First-principles data

Task: estimate the r2SCAN result for LaPdSb in P63mc.
Answer: E_f -1.27 eV per atom

Q: What does r2SCAN+U give for tetragonal cesium cobalt oxide (Cs3CoO4) in I-42m?
A: The E_f is -1.26 eV per atom.

Q: What does r2SCAN+rVV10 give for tavorite-type iron(III) hydroxide sulfate in C2/c?
A: The largest atomic magnetic moment is 3.91 Bohr magnetons, the μ_0M_s is 0.00 T and the lowest energy among non-FM spin configurations, referenced to FM is -105 meV per magnetic atom.
As measured, Fe(SO4)(OH) (Pnma) has an ordered moment of 4.55 μB (for Fe, 4.2 K, neutron powder diffraction).

Task: estimate the PBE result for tetragonal manganese aluminum silicide (MnAlSi) in P4/nmm.
Answer: computed min. direct gap 0.72 eV